compound, system, functional, remark, result
SiH2I2* → SiH2I* + I* on a NiSi(111) slab (Ni/Si-terminated) with a preadsorbed EtCp coverage of 1.9 nm⁻², A = 1.54 nm², harmonic transition-state theory on RPBE//rev-vdW-DF2, "the reactant is unbound in this method, so this means little", log10 of the forward rate constant in s⁻¹ (200 °C) 12.2; log10 of the forward rate constant in s⁻¹ (300 °C) 12.2; log10 of the forward rate constant in s⁻¹ (400 °C) 12.2
Sb atom inserted into amorphous Ru70Ta30, "largest-void insertion with ionic relaxation, mean of the per-site values", RPBE on r2SCAN geometries, the same calculation in r2SCAN missed its lab check; a learned potential made the glass; other atoms move most in some hops; single hops understate the barrier to diffusion, barrier of the easiest single hop 1.51 eV